formula  space group  system  theory  remark  calculated bandgap [eV]
AlZrTaC3  C2, monoclinic  -  PW91  -  0.00
Cs2Ge2Cl3Br3  P-4m2, tetragonal  0.5 GPa  HSE  -  1.28
Sb4S4BrI3  Pm, monoclinic  uniaxial ε_[001] = +1%, ε_⊥ = 0  HSE06@PBE  doubtful: the step to a band edge, which was taken from another method's bands, may not hold here  2.22
Ge2SbAlS5  -  free-standing 2D crystal, in-plane ε_xx = ε_yy = -1.6%  HSE  -  0.52